Calculated properties

- Pt5Pd2Zn (space group Pbam, No. 55): LDA density of states within about 0.4 eV of the Fermi level 1.117 states/eV per atom